Computed values

Hf6Nb2CrIn3 (space group Cmmm); DFT (PBEsol); formation energy: -0.12 eV/atom
Ag2TeBr6 (space group No. 148); TM (remark: doubtful: it includes the strain energy of another functional's geometry); formation energy: -0.50 eV/atom
Al2BiLaO6 (space group No. 107); OFR2; formation energy: -2.79 eV/atom
Zn2Ga2Mg (space group No. 139); hybrid DFT (HSE06); formation energy: -0.04 eV/atom
SnGe3Se4 (space group Pm); DFT (LDA) (remark: doubtful: it includes the strain energy of another functional's geometry); formation energy: -0.25 eV/atom
ZrCuAl5 (space group P4/mmm); r2SCAN-L; formation energy: -0.29 eV/atom
Bi2PdSrO6 (space group No. 146); DFT (PBEsol); formation energy: -1.32 eV/atom
YZn2AlSi (space group Imm2); DFT (PBEsol); formation energy: -0.43 eV/atom
ordered CuIn0.5Ga0.5 (space group No. 123); DFT (r2SCAN); formation energy: 0.09 eV/atom
Rb2FeBr4 (space group I4/mmm); r2SCAN+rVV10 (remark: not the ground state; doubtful: it includes the strain energy of another functional's geometry); formation energy: -1.63 eV/atom
Pb4CdS3Se2 (space group I4mm); r2SCAN-L; formation energy: -0.67 eV/atom
ordered HgSe0.6Te0.4 (space group No. 160); DFT (LDA) (remark: doubtful: it includes the strain energy of another functional's geometry); formation energy: -0.14 eV/atom
Zn6S5Se (space group No. 21); PET-OMat-S+D3(BJ) (machine-learned potential); formation energy: -0.83 eV/atom
TaWGeSi3 (space group P4mm); DFT (r2SCAN); formation energy: -0.24 eV/atom
Zn2La3Ge (space group No. 123); SG4; formation energy: -0.43 eV/atom
WGaCN (space group No. 156); DFT (r2SCAN); formation energy: 0.08 eV/atom
CsRbSr2As2 (space group P4mm); LAK; formation energy: -0.91 eV/atom
Al2B3P4As (space group No. 160); DFT (PBEsol); formation energy: -0.19 eV/atom
Zn2RhY3 (space group No. 123); DFT (PBEsol); formation energy: -0.51 eV/atom
PbSnCu4Te6 (space group No. 8); vdW-DF-cx (remark: doubtful: it includes the strain energy of another functional's geometry); formation energy: -0.04 eV/atom
ScRhZn2 (space group I4/mmm); PET-OMat-S (machine-learned potential); formation energy: -0.57 eV/atom
VTiHfN3 (space group No. 156); DFT (PBEsol); formation energy: -1.61 eV/atom
Hf2ZrPt3Ni3Zn3 (space group Imm2); r2SCAN+rVV10; formation energy: -0.67 eV/atom
Pd5Si (space group R32); SCAN+rVV10; formation energy: -0.28 eV/atom
PdSr (space group No. 166); hybrid DFT (HSE06); formation energy: -0.58 eV/atom
AlB2-type Zn2Sc; DFT (PBEsol); formation energy: -0.38 eV/atom
ScTaO4 (scandium orthotantalate) (space group No. 109); SevenNet-0 (machine-learned potential); formation energy: -3.22 eV/atom
Ti2Cu2Si2AsP (space group P4mm); hybrid DFT (HSE06); formation energy: -0.59 eV/atom
Au3Zn (space group I4/mmm); hybrid DFT (HSE06); formation energy: -0.15 eV/atom
PtNbTa2S8 (space group No. 25); DFT (LDA) (remark: doubtful: it includes the strain energy of another functional's geometry); formation energy: -0.94 eV/atom
Cs3HF2 (space group P-3m1); DFT (r2SCAN); formation energy: -1.99 eV/atom
Mg4KAs3 (space group No. 123); AM05; formation energy: -0.61 eV/atom